Calculated properties

Q: What does ωB97M-V with measured sublimation enthalpies give for the reaction Rh(hfac)(CO)2(g) + 4 H2(g) → Rh(s) + 3/2 CF3CHO(g) + 5/2 CO(g) + 3/2 CH4(g) + 3/2 HF(g) (hfac: hexafluoroacetylacetonate) (remark: this method missed its lab check)?
A: The reaction enthalpy at 298 K is -1.28 eV.